First-principles data

formula, system, functional, remark, result
silicon (100) surface in the 2×1 reconstruction with one chlorine atom bonded to each dimer atom, "I atom (in I3Ti; bonded to Ti; one of 3 alike) of reacted TiI4 (split into ClI3Ti (with Cl from the slab, with no bond to the surface) and I (on Si)), adsorbed at an areal density of 0.85/nm²", PBEsol ΔSCF on r²SCAN+rVV10 geometries, "not checked against measurements; other products may be lower; less sure, as electrons probably drifted into a level that the hole pulls down", core-level I 3d5/2 binding-energy shift (relative to I bonded to Ti in gaseous titanium tetraiodide) -0.75 eV
"bare cubic TaN(100), distorted", "I atom (bonded to Hf, and to Ta of the surface; one of 4 alike) of intact adsorbed HfI4, coverage 0.65 per nm²", r²SCAN ΔSCF on r²SCAN+rVV10 geometries, "not checked against measurements; the thin slab distorts; the surface is metastable, as it has a lower form; the slab is probably too thin, so it may be 0.4 eV off", "core-level I 3d5/2 binding-energy shift (relative to I bonded to Hf in gaseous HfI4, after adding the adsorbate-free surface's work function) -2.57 eV; initial-state part of the I 3d5/2 shift (relative to I bonded to Hf in gaseous HfI4, after adding the adsorbate-free surface's work function) -0.58 eV; final-state (screening) part of the I 3d5/2 shift (relative to I bonded to Hf in gaseous HfI4, after adding the adsorbate-free surface's work function) -1.99 eV"